trigonal Sr3Al3TaSi2O14 in #150
functional: r²SCANh
static k value: 10.7

CuPt-ordered InGaP2 in R3m
functional: HSE06+D3
static k value: 11.3